First-principles data

LaSiGeNbO8 (I-4m2, tetragonal) by r²SCAN+rVV10 (remark: doubtful) -> conduction-band effective mass 6.12 m0
palladium platinum telluride (PdPtTe2) (R3m, rhombohedral) by rev-vdW-DF2 -> lattice constant a 4.002 Å, cell parameter along the c axis 19.90 Å
Hf2GeSi3N8 (Cm, monoclinic) by GGA-PBEsol (remark: doubtful) -> directionally averaged hole effective mass (harmonic mean) 0.836 m0
MgZnO2 (Cm), Ni substituting for Zn (site 1 of 4), 25% Ni by GGA-PBEsol -> net spin magnetization integrated over the cell 2 μB, largest local magnetic moment (spin contribution) 1.515 μB
hafnium vanadium nitride (Hf3VN4) (Cmmm, orthorhombic) by HSE -> largest local magnetic moment (spin contribution) 1.849 μB
intermetallic TiAl2 (Cmmm, orthorhombic), (010) surface plane, 6.1 Å thin film by GGA-PBE (remark: doubtful: the k-mesh, or the interpolation on it, may be too coarse) -> density of states within about 0.2 eV of the Fermi energy 0.436 states/eV per atom
CuIn2PS2 (I-4m2, tetragonal) by GGA-PBEsol -> calculated gap between the highest occupied and lowest unoccupied levels 0.000 eV
InN, (10-10) film, about 12 Å thick, with Ga for the outermost In by HSE06@PBE -> ionization energy 6.1 eV